With r2SCAN+D3(BJ), we obtain for a sheet of SrBiS₂F (P4/nmm) (number of layers: 2) (remark: doubtful: the k-points may have missed a band edge, or a crossing of bands) an electron affinity (EA) of 4.33 eV. Calculations on the (11-20) surface of MgSnN2 (P3m1) (3.5 Å film) with HSE03 yield an electron affinity (EA) of 4.10 eV. Calculations on MgO (001) (t_film = 8.4 Å) with hybrid DFT (HSE06) yield an electron affinity (EA) of 1.41 eV. When MgO (Fm-3m) is measured, the electron affinity is 1 eV. With WC, we obtain for Hg₃ZnSe₂Te₂ (010) (Cm) (t_film = 6.6 Å) an electron affinity (EA) of 3.82 eV. Calculations on a neutral Al vacancy (next to 1 Al and 3 Se) in a sheet of Al2SeS (36-atom cell) with hybrid DFT (HSE06) (remark: doubtful) yield an electron affinity (EA) of 5.73 eV. Calculations on PbCl2-type ThS₂ (001) (t_film = 17.1 Å) with DFT (PBEsol) yield an electron affinity (EA) of 3.82 eV. With PBE+SOC, we obtain for B1 PbTe (001) (t_film = 16.4 Å) an electron affinity (EA) of 4.35 eV. Measurements on PbTe (Fm-3m) find an electron affinity of 4.6 eV. With DFT (PBE), we obtain for a (110) film of SiO₂ (around 12 angstroms thick, outermost oxygen swapped out for sulfur) an electron affinity (EA) of 4.03 eV.